[DFT (PBE)] Ca2ZnGe3H2 [Pm], +1.6% biaxial strain in the (100) plane, other dimensions held: calculated bandgap energy = 0.0 eV
[SevenNet-l3i5 (machine-learned potential)] BaCuRuAs₂ [I-4m2]: GH = 24.15 GPa, E_Hill = 64.34 GPa, frequency of the highest optical mode at Γ in the computed cell = 240.7 cm⁻¹, polycrystalline Poisson's ratio ν (Hill average) = 0.332, longitudinal wave velocity of the polycrystalline aggregate = 3.681 km s⁻¹, polycrystalline shear wave velocity = 1.845 km s⁻¹
[DFT (PBEsol)] HfTaV₂Si₄ [Pmmm]: mass per unit volume = 8.217 g/cm³, mean NN distance = 2.531 angstrom, a-axis length = 3.458 angstrom, cell parameter along the b axis = 4.452 angstrom, unit-cell edge length c = 7.531 angstrom, ⟨dNN⟩ (V site, 12-fold coordination) = 2.762 angstrom
[HSE06@PBE] Cd3MgS4 [Cmmm]: calculated bandgap energy = 1.1 eV